According to DFT-r2SCAN, the bcc-Mo(110)/O/fcc-Cu(111) heterostructure with oxygen at an areal density of 15.5 atoms/nm² (listed from the bottom up, matched at 11:14 surface cells, strained by up to 1.7%, each crystal's close-packed rows turned from the last one's by 4°) (remark: an idealized interface) has a mean Bader charge of the interlayer's O atoms of -1.13 e, a minimum O-Cu internuclear distance of 1.96 Å and a minimum O-Mo internuclear distance of 2.01 Å.
At the DFT-r2SCAN level, the C11b MoSi2(110) / 7.1 O atoms per nm² / C11b MoSi2(110) junction (listed from the bottom up, close-packed rows parallel) (remark: an idealized interface; a lower structure may exist) shows a mean Bader charge of the interlayer's O atoms of -1.70 e, a minimum O-Si internuclear distance of 1.59 Å and a minimum O-Mo internuclear distance of 2.11 Å.
According to DFT-r2SCAN, a junction of two fcc Cu(111) electrodes with 3 O atoms per nm² between them (listed from the bottom up, close-packed rows parallel, the two leads twinned) (remark: an idealized interface) has a mean Bader charge of the interlayer's O atoms of -1.09 e and a minimum O-Cu internuclear distance of 1.93 Å.
At the DFT-r2SCAN level, the bcc Mo(110) / about 7 Å of melt-quenched Mo2O5 / bcc Mo(110) junction (the lowest in energy of 3 small samples, listed from the bottom up, close-packed rows parallel) (remark: a learned potential made the glass; the film has reacted with the leads) shows a mean Bader charge of the interlayer's O atoms of -1.13 e and a mean Bader charge of the interlayer's Mo atoms of 1.62 e.